PET-MAD-S 1.6+D3(BJ) (machine-learned potential) run on FrAuS (space group Cmcm, No. 63) (remark: doubtful: it relaxed to a cell whose proportions differ from the given one's by over 8%; without LO-TO splitting) finished: highest-frequency Γ mode without LO–TO splitting = 360 cm-1